First-principles data

With HSE06@PBE, we obtain for a GeSiO4(110) slab (I41md) (6.5 Å thick layer) a theoretical smallest direct gap of 4.835 eV.
With DFT (PBEsol), we obtain for Eu4Se3S (Pm-3m) a largest spin moment on one atom of 6.561 μB and an energy of mixing from EuS and EuSe in the Fm-3m structure of 13.52 meV/atom.
Calculations on SnSi5Ge5C (Pm) with LAK (remark: doubtful: it includes the strain energy of another functional's geometry) yield a formation energy of 0.30 eV/atom.
Calculations on an InGaAs2(100) slab (Pmn21) (8.3 Å thick layer) with DFT (PBEsol) yield a theoretical smallest direct gap of 1.272 eV. When Ga0.5In0.5As (alloy, F-43m) is measured, the band gap is 0.72 eV (polycrystal, 300 K, direct, n = 5e16 to 2.5e18 cm-3, photoconductivity).
Calculations on the neutral Hf self-interstitial in HfVN2 (P-6m2) (32 atoms per supercell) with DFT (PBEsol) yield a density of states within about 0.4 eV of the Fermi level of 0.575 states/eV per atom.
Calculations on the (110) surface of Fe3Si (Fm-3m) (4.0 Å film) with DFT (LDA) yield a work function of 4.63 eV.
With PBE+D3(BJ), we obtain for a sheet of WSSe (R3m) (layer count 3) (remark: doubtful) an electron affinity of 5.37 eV.
Calculations on ZrTiTe4 (P2/m) with DFT (LDA) yield a density of states within about 0.4 eV of the Fermi level of 0.441 states/eV per atom.